Calculated properties

Formula & Symmetry & System & Method & Remark & Result \\
\hline
HfB2 & P6/mmm & K migration by the vacancy mechanism, on Hf's site, paired with a vacancy of Hf & r²SCAN & - & Bader charge on K at the saddle point 0.45 e; magnetic moment of K at the transition state 0 μ_B; defect relaxation volume in the saddle-point configuration 9.4 Å^3; minimum K-Hf distance at the transition state 2.42 Å; minimum K-B distance at the transition state 2.53 Å \\
interstitial K in amorphous Ru$_{50}$Zr$_{50}$ & - & optimized from starting points in the largest free-volume pockets, avg. over sites & r²SCAN & a learned potential made the glass & Bader partial charge of potassium at rest, not at the saddle point 0.50 e; Bader atomic volume of K in the relaxed resting position 15.4 Å^3; atomic magnetic moment of K at a local energy minimum 0 μ_B; separation of the potassium atom from its closest neighbor in the relaxed state 2.85 Å \\
interstitial K in amorphous Ru$_{80}$P$_{20}$ & - & optimized from starting points in the largest free-volume pockets, avg. over sites & r²SCAN & a learned potential made the glass & Bader partial charge of potassium at rest, not at the saddle point 0.62 e; Bader atomic volume of K in the relaxed resting position 13.6 Å^3; atomic magnetic moment of K at a local energy minimum 0 μ_B; separation of the potassium atom from its closest neighbor in the relaxed state 2.77 Å \\
K on Ti's site in amorphous TiN & - & mean over sites & r²SCAN & a learned potential made the glass & Q$_{B}$(K) 0.69 e; atomic volume of K from Bader analysis 14.3 Å^3; K magnetic moment 0 μ_B; first-neighbour distance of the K atom 2.40 Å \\
hexagonal ZrB$_{2}$ (zirconium boride) & P6/mmm & potassium diffusion by exchange with a vacancy, replacing zirconium, with a zirconium-site vacancy as its partner & r²SCAN & - & Bader charge on K at the saddle point 0.47 e; magnetic moment of K at the transition state 0 μ_B; defect relaxation volume in the saddle-point configuration 7.7 Å^3; minimum K-Zr distance at the transition state 2.45 Å; minimum K-B distance at the transition state 2.58 Å \\
IrAl & Pm-3m & K migration by the vacancy mechanism, on Al's site, paired with a vacancy of Al & r²SCAN & - & Bader charge of K in the lowest-energy configuration 0.52 e; m_K, lowest-energy state 0 μ_B; defect relaxation volume in the ground state 3.1 Å^3; shortest K-Ir distance in the lowest-energy state 2.73 Å; shortest K-Al distance in the lowest-energy state 2.99 Å \\
cubic CoSi$_{2}$ (cobalt silicide) & Fm$\bar{3}$m & potassium substitutional on silicon & r²SCAN & - & net Bader charge of potassium 0.50 e; local magnetic moment on K 0 μ_B; Ω$_{rel}$ 15.6 Å^3; minimum K-Co distance 2.45 Å; minimum K-Si distance 2.82 Å \\